Calculated properties

[PBEsol] aluminium nitride (AlN), Zr(i) migration, path: the lowest for long-range travel within one plane, charge +2 (remark: not checked against measurements): ΔP_min, lowest principal value of the transition-state elastic dipole tensor less the orientational average of the ground-state one (P > 0 for expansion) = -7.8 eV, second-largest eigenvalue of the migration dipole tensor P_sad − ⟨P_gs⟩, ground state averaged over its orientations, positive sign for dilation = -4.1 eV, largest principal value of the saddle-point elastic dipole tensor relative to the orientationally averaged ground-state dipole tensor (positive for lattice expansion) = 1.5 eV
[PBEsol] CuAu-I ordered InGaAs2, O(i) migration, an ordered alloy, path: the lowest for long-range travel within one plane, charge 0 (remark: a rival form or path lies close; not checked against measurements): ΔP_min, lowest principal value of the transition-state elastic dipole tensor less the orientational average of the ground-state one (P > 0 for expansion) = -2.4 eV, second-largest eigenvalue of the migration dipole tensor P_sad − ⟨P_gs⟩, ground state averaged over its orientations, positive sign for dilation = 1.4 eV, largest principal value of the saddle-point elastic dipole tensor relative to the orientationally averaged ground-state dipole tensor (positive for lattice expansion) = 2.3 eV
[RPBE] metallic silver (Ag), diffusion of the Pd(Ag)-Va(Ag) complex, path: the lowest for long-range travel (remark: a rival form or path lies close; the same calculation in PBEsol missed its lab check): ΔP_min, lowest principal value of the transition-state elastic dipole tensor less the orientational average of the ground-state one (P > 0 for expansion) = 0.2 eV, second-largest eigenvalue of the migration dipole tensor P_sad − ⟨P_gs⟩, ground state averaged over its orientations, positive sign for dilation = 0.2 eV, largest principal value of the saddle-point elastic dipole tensor relative to the orientationally averaged ground-state dipole tensor (positive for lattice expansion) = 5.2 eV
[RPBE] nickel (Ni), diffusion of the Pt(Ni)-Va(Ni) complex, path: the lowest for long-range travel (remark: a rival form or path lies close; this method missed its lab check): ΔP_min, lowest principal value of the transition-state elastic dipole tensor less the orientational average of the ground-state one (P > 0 for expansion) = -3.2 eV, second-largest eigenvalue of the migration dipole tensor P_sad − ⟨P_gs⟩, ground state averaged over its orientations, positive sign for dilation = 0.0 eV, largest principal value of the saddle-point elastic dipole tensor relative to the orientationally averaged ground-state dipole tensor (positive for lattice expansion) = 7.7 eV
[r2SCAN] gallium mononitride (GaN), Al(i) migration, path: the lowest for long-range travel within one plane, charge +3 (remark: not checked against measurements): ΔP_min, lowest principal value of the transition-state elastic dipole tensor less the orientational average of the ground-state one (P > 0 for expansion) = 2.7 eV, second-largest eigenvalue of the migration dipole tensor P_sad − ⟨P_gs⟩, ground state averaged over its orientations, positive sign for dilation = 6.6 eV, largest principal value of the saddle-point elastic dipole tensor relative to the orientationally averaged ground-state dipole tensor (positive for lattice expansion) = 14.2 eV
[r2SCAN] molybdenum (Mo), diffusion of the Ta(Mo)-Va(Mo) complex, path: the lowest for long-range travel (remark: a rival form or path lies close; the same calculation in PBEsol missed its lab check): ΔP_min, lowest principal value of the transition-state elastic dipole tensor less the orientational average of the ground-state one (P > 0 for expansion) = -4.4 eV, second-largest eigenvalue of the migration dipole tensor P_sad − ⟨P_gs⟩, ground state averaged over its orientations, positive sign for dilation = 2.6 eV, largest principal value of the saddle-point elastic dipole tensor relative to the orientationally averaged ground-state dipole tensor (positive for lattice expansion) = 3.1 eV
[r2SCAN] β-gallium sesquioxide [C2/m], diffusion of the Si(Ga)-Va(Ga) complex, path: the lowest for long-range travel within one plane, charge -2 (remark: depends on the cell's size; a rival form or path lies close; not checked against measurements): ΔP_min, lowest principal value of the transition-state elastic dipole tensor less the orientational average of the ground-state one (P > 0 for expansion) = -1.9 eV, second-largest eigenvalue of the migration dipole tensor P_sad − ⟨P_gs⟩, ground state averaged over its orientations, positive sign for dilation = 2.5 eV, largest principal value of the saddle-point elastic dipole tensor relative to the orientationally averaged ground-state dipole tensor (positive for lattice expansion) = 11.7 eV
[PBEsol] zinc-blende SiGe [F-43m], He(i) migration, an ordered alloy, path: the lowest for long-range travel, charge 0 (remark: a rival form or path lies close; not checked against measurements): ΔP_min, lowest principal value of the transition-state elastic dipole tensor less the orientational average of the ground-state one (P > 0 for expansion) = -2.4 eV, second-largest eigenvalue of the migration dipole tensor P_sad − ⟨P_gs⟩, ground state averaged over its orientations, positive sign for dilation = 3.0 eV, largest principal value of the saddle-point elastic dipole tensor relative to the orientationally averaged ground-state dipole tensor (positive for lattice expansion) = 3.0 eV